Computed values

1. amorphous hafnium aluminum lanthanum tantalum oxide (Hf0.48Al0.24La0.16Ta0.12O1.86): r2SCAN meta-GGA (remark: a learned potential made the glass) total dielectric constant (electronic + ionic) 17.7
2. amorphous Al55Zr34Si11 oxide: r2SCAN meta-GGA (remark: a learned potential made the glass) total dielectric constant (electronic + ionic) 11.9
3. amorphous aluminum lanthanum hafnium oxide (Al0.4La0.34Hf0.26O1.63): r2SCAN meta-GGA (remark: a learned potential made the glass) total dielectric constant (electronic + ionic) 16.5
4. amorphous ZrLaON (32.3 at.% Zr, 2.8 at.% La, 57.1 at.% O and 7.8 at.% N): r2SCAN meta-GGA (remark: a learned potential made the glass) total dielectric constant (electronic + ionic) 25.9